| formula | case | functional | remark | ⁶¹Ni isotropic hyperfine coupling constant a_iso [MHz] |
|---|---|---|---|---|
| AlN | Ni on the Al site, charge +1, spin 1, about C3v symmetry, nucleus: Ni with 4 N at 1.89 to 1.93 Å, part of the defect and with the most spin | HSE06 | transition-metal guests' couplings missed their lab check; may be spin-contaminated; much of the isotropic part may be the PAW potential's error; the orbital term is left out, and may be large | 46.2 |